{"formula": "amorphous InGaZnO₄", "case": "Zn atom (bonded to 4 O; 3.32 Å from the defect) at an O vacancy holding two H (charge +2; as one H on metal and a hydroxyl; the missing O was bonded to 2 In and 1 Zn; nearest metals In at 2.0 Å, In at 2.3 Å, Zn at 2.7 Å, Ga at 3.4 Å and Ga at 3.6 Å)", "xc": "LAK on r2SCAN geometries", "remark": "such values missed their lab check; a learned potential made the glass; the structure isn't a minimum in HSE06", "nuclear quadrupole coupling constant C_Q of ⁶⁷Zn [MHz]": -25.8}
{"formula": "amorphous In-Ga-Zn-O (In:Ga:Zn = 2:1:3)", "case": "Zn atom (bonded to 4 O; 2.11 Å from the defect) at an O vacancy (charge +2; the missing O was bonded to 2 In and 1 Zn; nearest metals Zn at 2.1 Å, In at 2.2 Å, In at 2.3 Å, In at 3.3 Å and Zn at 3.5 Å)", "xc": "HSE06 on r2SCAN geometries", "remark": "such values missed their lab check; a learned potential made the glass", "nuclear quadrupole coupling constant C_Q of ⁶⁷Zn [MHz]": 42.8}
{"formula": "indium zinc oxide (amorphous, 1 In per 5 Zn)", "case": "Zn atom (bonded to 4 O; 3.08 Å from the defect) at an O vacancy holding two H (charge 0; as two H on metals; the missing O was bonded to 3 In; nearest metals In at 2.0 Å, In at 2.3 Å, In at 2.8 Å, Zn at 3.5 Å and Zn at 3.6 Å)", "xc": "HSE06 on r2SCAN geometries", "remark": "such values missed their lab check; a learned potential made the glass", "nuclear quadrupole coupling constant C_Q of ⁶⁷Zn [MHz]": 28.3}
{"formula": "gallium zinc oxide (amorphous, 5 Ga per 1 Zn)", "case": "Zn atom (bonded to 4 O; to 5 O without the defect; 2.74 Å from the defect) at an O vacancy holding one H (charge -1; as H on metal; the missing O was bonded to 3 Ga; nearest metals Ga at 1.3 Å, Ga at 2.0 Å, Ga at 2.4 Å, Ga at 3.0 Å and Ga at 3.5 Å)", "xc": "HSE06 on r2SCAN geometries", "remark": "such values missed their lab check; a learned potential made the glass; metals trap two of the electrons, and in HSE06 such forms are almost never as stable as charge +1", "nuclear quadrupole coupling constant C_Q of ⁶⁷Zn [MHz]": -25.9}
{"formula": "gallium zinc oxide (amorphous, 1 Ga per 2 Zn)", "case": "Zn atom (bonded to 4 O; 3.54 Å from the defect) at interstitial H (charge -1; as H on metal; nearest metals Ga at 1.5 Å, Zn at 2.2 Å, Zn at 2.3 Å, Zn at 2.9 Å and Zn at 3.4 Å)", "xc": "HSE06 on r2SCAN geometries", "remark": "such values missed their lab check; a learned potential made the glass; usually not the lowest form at this charge", "nuclear quadrupole coupling constant C_Q of ⁶⁷Zn [MHz]": 22.5}
{"formula": "gallium zinc oxide (amorphous, 1 Ga per 5 Zn)", "case": "Zn atom (bonded to 4 O; 3.46 Å from the defect) at interstitial H (charge -1; as H on metal; nearest metals Zn at 1.6 Å, Zn at 2.7 Å, Zn at 2.8 Å, Zn at 3.0 Å and Zn at 3.2 Å)", "xc": "HSE06 on r2SCAN geometries", "remark": "such values missed their lab check; a learned potential made the glass; usually not the lowest form at this charge; includes a lasting rearrangement of the glass; the sign means little, as η is near 1", "nuclear quadrupole coupling constant C_Q of ⁶⁷Zn [MHz]": 18.1}
{"formula": "indium zinc oxide (amorphous, 1 In per 3 Zn)", "case": "Zn atom (bonded to 3 O; 2.12 Å from the defect) at an O vacancy (charge 0; the missing O was bonded to 2 In and 2 Zn; nearest metals In at 1.4 Å, Zn at 2.1 Å, In at 2.7 Å, Zn at 3.2 Å and Zn at 3.3 Å)", "xc": "LAK on r2SCAN geometries", "remark": "such values missed their lab check; a learned potential made the glass; includes a lasting rearrangement of the glass", "nuclear quadrupole coupling constant C_Q of ⁶⁷Zn [MHz]": -14.7}
{"formula": "amorphous In-Ga-Zn-O (In:Ga:Zn = 2:1:2)", "case": "Zn atom (bonded to 4 O; 3.77 Å from the defect) at an O vacancy (charge 0; the missing O was bonded to 3 In and 1 Ga; nearest metals Ga at 1.6 Å, In at 1.9 Å, In at 2.4 Å, In at 2.4 Å and Ga at 3.5 Å)", "xc": "HSE06 on r2SCAN geometries", "remark": "such values missed their lab check; a learned potential made the glass", "nuclear quadrupole coupling constant C_Q of ⁶⁷Zn [MHz]": 18.7}